DFT results

Cu2O(100) with 5.6 bridging OH per nm² (a model of copper's native oxide), carrying the product of RuCp2 → C10H9Ru* + H* (by C-H scission, and then H2O leaves to the gas, taking the surface's OH with it), reaction Ru(C5H5)(C5H4)* + H2 → RuH(C5H4)* + CpH, at a gas pressure of 10 Pa, in a 1.43 nm² simulation cell | transition-state theory on r²SCAN+rVV10 (remark: not checked against measurements; the precursor's own reaction is doubtful) | Arrhenius activation energy of the reaction from the adsorbed state (250 °C): 1.61 eV | log10 of the prefactor of the reaction from the adsorbed state in s⁻¹ (250 °C): 11.0 | log10 of the rate constant of the reaction from the adsorbed state in s⁻¹ (250 °C): -4.5 | log10 of the reverse rate constant in s⁻¹ (250 °C): 11.2 | Arrhenius activation energy of desorption of the gaseous product (250 °C): 1.10 eV | log10 of the prefactor of desorption of the gaseous product in s⁻¹ (250 °C): 17.9
clean (111) surface of copper, reaction RuO4 → RuO3* + O* at a full inhibitor layer of pivalic acid (bound by tBuCOOH → C5H9O2* + ½ H2; 3.4 per nm²), at a gas pressure of 10 Pa, in a 1.48 nm² simulation cell | transition-state theory on r²SCAN+rVV10 (remark: not checked against measurements; from a constrained structure, not a true saddle; the inhibitors move aside, over an unknown barrier; with estimated vibrations) | Arrhenius activation energy of the reaction from the adsorbed state (250 °C): 0.81 eV | log10 of the prefactor of the reaction from the adsorbed state in s⁻¹ (250 °C): 13.2 | log10 of the rate constant of the reaction from the adsorbed state in s⁻¹ (250 °C): 5.3 | log10 of the reverse rate constant in s⁻¹ (250 °C): 9.4 | log10 of the forward rate per site in s⁻¹, ignoring the reverse reaction (250 °C): 4.2
clean (0001) surface of ruthenium, reaction MoCl5 → MoCl4* + Cl* at a full inhibitor layer of trimethoxy(propyl)silane (bound by Si(nPr)(OMe)3 → SiC6H15O3* + ½ H2; 1.9 per nm²), less one molecule per cell,, at a gas pressure of 10 Pa, in a 1.57 nm² simulation cell | transition-state theory on r²SCAN+rVV10 (remark: not checked against measurements; with estimated vibrations) | Arrhenius activation energy of the reaction from the adsorbed state (400 °C): 0.24 eV | log10 of the prefactor of the reaction from the adsorbed state in s⁻¹ (400 °C): 13.2 | log10 of the rate constant of the reaction from the adsorbed state in s⁻¹ (400 °C): 11.4 | log10 of the forward rate per site in s⁻¹, ignoring the reverse reaction (400 °C): 4.1
amorphous Si3N4 with 4.3 NH2 and 4.3 NH per nm², carrying the product of N-H* + Ru(C6H6)(chd) → N-Ru(C6H6)(chd·H)*, reaction Ru(C6H6)(chd·H)* + H2 → Ru(chd·H)(H2)* + C6H6 (with the co-reactant's H-H bond parted), at a gas pressure of 10 Pa, in a 1.16 nm² simulation cell | transition-state theory on HSE06-D3(BJ)//r²SCAN+rVV10 (remark: not checked against measurements; a lower path may exist; its edge-sharing tetrahedra may be unusually reactive; one patch of a glass that a learned potential made; the precursor's own reaction is doubtful; the slab has a lower form) | Arrhenius activation energy of the reaction from the adsorbed state (250 °C): 0.51 eV | log10 of the rate constant of the reaction from the adsorbed state in s⁻¹ (250 °C): 6.3 | log10 of the reverse rate constant in s⁻¹ (250 °C): 5.5 | log10 of the reaction probability per collision (250 °C): -6.0
clean (100) surface of TiN, reaction [C6H6N]* + Ru(dmbd)(CO)3 → [C6H6N]Ru(dmbd)(CO)2* + CO (Ru(dmbd)(CO)3 = tricarbonyl(2,3-dimethylbutadiene)ruthenium) at a full inhibitor layer of aniline (bound by aniline → C6H6N* + ½ H2; 4.5 per nm²), less one molecule per cell,, at a gas pressure of 10 Pa, in a 1.78 nm² simulation cell | transition-state theory on r²SCAN+rVV10 (remark: not checked against measurements; an unconfirmed saddle; with estimated vibrations) | Arrhenius activation energy of the reaction from the adsorbed state (250 °C): 2.35 eV | log10 of the prefactor of the reaction from the adsorbed state in s⁻¹ (250 °C): 13.1 | log10 of the rate constant of the reaction from the adsorbed state in s⁻¹ (250 °C): -9.6 | log10 of the reverse rate constant in s⁻¹ (250 °C): 2.9 | log10 of the reaction probability per collision (250 °C): -24.0
amorphous SiO2 film surface with an areal OH density of 4.1/nm², reaction OH* + EtOH → OEt* + H2O (EtOH = ethanol), at a gas pressure of 10 Pa, in a 1.45 nm² simulation cell | transition-state theory on r²SCAN+rVV10 (remark: this method missed its lab check on sticking probabilities; a higher saddle may lie on the way; one patch of a glass that a learned potential made; the saddle covers only part of the step; the slab has a lower form) | Arrhenius activation energy of the reaction from the adsorbed state (250 °C): 1.16 eV | log10 of the prefactor of the reaction from the adsorbed state in s⁻¹ (250 °C): 11.5 | log10 of the rate constant of the reaction from the adsorbed state in s⁻¹ (250 °C): 0.3 | log10 of the reverse rate constant in s⁻¹ (250 °C): 6.1 | log10 of the reaction probability per collision (250 °C): -8.1
a-MoO3 with 4.1 OH/nm² (Mo native oxide model), reaction O-H* + Ru(EtCp)(NC4H4) → O-Ru(EtCp)* + pyrrole (Ru(EtCp)(NC4H4) = (ethylcyclopentadienyl)(pyrrolyl)ruthenium), at a gas pressure of 10 Pa, in a 1.46 nm² simulation cell | transition-state theory on optB88-vdW//r²SCAN+rVV10 (remark: r2SCAN+rVV10 missed its lab check on sticking probabilities; an upper limit; from a constrained structure, not a true saddle; one patch of a glass that a learned potential made; with estimated vibrations) | Arrhenius activation energy of the reaction from the adsorbed state (250 °C): 0.43 eV | log10 of the rate constant of the reaction from the adsorbed state in s⁻¹ (250 °C): 8.5 | log10 of the reaction probability per collision (250 °C): 0.0
amorphous Al2O3 film surface with an areal OH density of 7.2/nm², reaction MoCl5 → MoCl4* + Cl* at a full inhibitor layer of benzotriazole (bound by benzotriazole + OH* → C6H4N3* + H2O; 3.6 per nm²), less one molecule per cell,, at a gas pressure of 10 Pa, in a 1.11 nm² simulation cell | transition-state theory on HSE06-D3(BJ)//r²SCAN+rVV10 (remark: not checked against measurements; an unconfirmed saddle; one patch of a glass that a learned potential made; the slab has a lower form; with estimated vibrations) | Arrhenius activation energy of the reaction from the adsorbed state (400 °C): 0.93 eV | log10 of the rate constant of the reaction from the adsorbed state in s⁻¹ (400 °C): 6.3 | log10 of the forward rate per site in s⁻¹, ignoring the reverse reaction (400 °C): 2.6
clean (110) surface of tungsten, reaction [C4H9N]H* + HfCl4 → [C4H9N]HfCl3* + HCl at a full inhibitor layer of butylamine (bound by BuNH2 → C4H10N* + ½ H2; 6.1 per nm²), less one molecule per cell,, at a gas pressure of 10 Pa, in a 1.48 nm² simulation cell | transition-state theory on rev-vdW-DF2//r²SCAN+rVV10 (remark: not checked against measurements; from a constrained structure, not a true saddle; the top may be a constrained point on the way into the layer; with estimated vibrations) | Arrhenius activation energy of the reaction from the adsorbed state (250 °C): 2.24 eV | log10 of the rate constant of the reaction from the adsorbed state in s⁻¹ (250 °C): -9.4 | log10 of the reaction probability per collision (250 °C): -23.6
amorphous HfO2 film surface with an areal OH density of 6.7/nm², reaction EtI → I* + C2H5* (EtI = iodoethane), at a gas pressure of 10 Pa, in a 1.19 nm² simulation cell | transition-state theory on ωB97M-V//r²SCAN+rVV10 (remark: r2SCAN+rVV10 missed its lab check on sticking probabilities; one patch of a glass that a learned potential made; with estimated vibrations) | Arrhenius activation energy of the reaction from the adsorbed state (250 °C): 1.32 eV | log10 of the rate constant of the reaction from the adsorbed state in s⁻¹ (250 °C): 0.1 | log10 of the reverse rate constant in s⁻¹ (250 °C): -5.0 | log10 of the forward rate per site in s⁻¹, ignoring the reverse reaction (250 °C): -4.0
AlN(0001) with 3/4 ML NH2 and 1/4 ML NH3 on the top-layer Al atoms, reaction N-H* + MoOF4 → N-MoOF3* + HF, at a gas pressure of 10 Pa, in a 1.00 nm² simulation cell | transition-state theory on optB88-vdW//r²SCAN+rVV10 (remark: r2SCAN+rVV10 missed its lab check on sticking probabilities; an unconfirmed saddle; includes a surface proton's move; other bonds change too; the polar slab has an unscreened field; the saddle may be that of another motion; with estimated vibrations) | Arrhenius activation energy of the reaction from the adsorbed state (250 °C): 0.75 eV | log10 of the rate constant of the reaction from the adsorbed state in s⁻¹ (250 °C): 7.4
wurtzite-type CoO(0001) surface with a bridging OH coverage of 5.7 nm⁻² (model of the native oxide of Co), reaction MoCl5 → MoCl4* + Cl* at a full inhibitor layer of aniline (bound by aniline + OH* → C6H6N* + H2O; 3.6 per nm²), at a gas pressure of 10 Pa, in a 1.40 nm² simulation cell | transition-state theory on r²SCAN+rVV10 (remark: not checked against measurements; from a constrained structure, not a true saddle; its electronic state is in doubt; the adsorbed precursor is ionized, so this holds only at about one per cell; the rate leaves out the wait in a deeper state, so may be far too fast; the top may be a constrained point on the way into the layer; with estimated vibrations) | Arrhenius activation energy of the reaction from the adsorbed state (400 °C): 0.56 eV | log10 of the prefactor of the reaction from the adsorbed state in s⁻¹ (400 °C): 12.5 | log10 of the rate constant of the reaction from the adsorbed state in s⁻¹ (400 °C): 8.3 | log10 of the forward rate per site in s⁻¹, ignoring the reverse reaction (400 °C): 4.1
bare Mo(110), reaction [CHO2]* + Mo(CO)6 → [CHO2]Mo(CO)5* + CO at a full inhibitor layer of HCOOH (bound by HCOOH → CHO2* + ½ H2; 7.2 per nm²), 1.54 nm² cell, gas at 10 Pa | transition-state theory on r²SCAN+rVV10 (remark: not checked against measurements; with estimated vibrations) | Arrhenius activation energy of the reaction from the adsorbed state (250 °C): 1.56 eV | log10 of the prefactor of the reaction from the adsorbed state in s⁻¹ (250 °C): 9.0 | log10 of the rate constant of the reaction from the adsorbed state in s⁻¹ (250 °C): -6.1 | log10 of the reverse rate constant in s⁻¹ (250 °C): 8.0 | log10 of the reaction probability per collision (250 °C): -19.8
bare Si(100), with buckled dimers (p(2×2)), reaction AsH3 → AsH2* + H*, 1.18 nm² cell, gas at 10 Pa | transition-state theory on rev-vdW-DF2//r²SCAN+rVV10 (remark: this method missed its lab check on sticking probabilities; a lower path may exist) | Arrhenius activation energy of the reaction from the adsorbed state (250 °C): 0.17 eV | log10 of the rate constant of the reaction from the adsorbed state in s⁻¹ (250 °C): 10.8 | log10 of the reverse rate constant in s⁻¹ (250 °C): 0.2 | log10 of the reaction probability per collision (250 °C): 0.0
amorphous Ta2O5 with 4.7 OH per nm², reaction O-H* + HfI4 → O-HfI3* + HI, 1.27 nm² cell, gas at 10 Pa | transition-state theory on HSE06-D3(BJ)//r²SCAN+rVV10 (remark: r2SCAN+rVV10 missed its lab check on sticking probabilities; includes a surface proton's move; one patch of a glass that a learned potential made; the slab has a lower form) | Arrhenius activation energy of the reaction from the adsorbed state (250 °C): 0.75 eV | log10 of the rate constant of the reaction from the adsorbed state in s⁻¹ (250 °C): 4.3
clean (0001) surface of cobalt, reaction Ru(EtCp)2 → C14H17Ru* + H* (by C-H scission; Ru(EtCp)2 = bis(ethylcyclopentadienyl)ruthenium) at a full inhibitor layer of (dimethylamino)trimethylsilane (bound by SiMe3(NMe2) → SiC5H14N* + ½ H2; 2.0 per nm²), at a gas pressure of 10 Pa, in a 1.47 nm² simulation cell | transition-state theory on optB88-vdW//r²SCAN+rVV10 (remark: not checked against measurements; the inhibitors move aside, over an unknown barrier; with estimated vibrations) | Arrhenius activation energy of the reaction from the adsorbed state (250 °C): 0.98 eV | log10 of the rate constant of the reaction from the adsorbed state in s⁻¹ (250 °C): 3.7 | log10 of the reverse rate constant in s⁻¹ (250 °C): 8.1 | log10 of the reaction probability per collision (250 °C): -5.0
amorphous TiO2 film surface with an areal OH density of 4.1/nm², reaction O-H* + MoCp2H2 → O-MoH(C5H5)2* + H2 (MoCp2H2 = bis(cyclopentadienyl)dihydridomolybdenum), at a gas pressure of 10 Pa, in a 1.46 nm² simulation cell | transition-state theory on HSE06-D3(BJ)//r²SCAN+rVV10 (remark: r2SCAN+rVV10 missed its lab check on sticking probabilities; its electronic state is in doubt; one patch of a glass that a learned potential made) | Arrhenius activation energy of the reaction from the adsorbed state (250 °C): 1.44 eV | log10 of the rate constant of the reaction from the adsorbed state in s⁻¹ (250 °C): -0.2 | log10 of the reverse rate constant in s⁻¹ (250 °C): 6.6 | log10 of the reaction probability per collision (250 °C): -3.3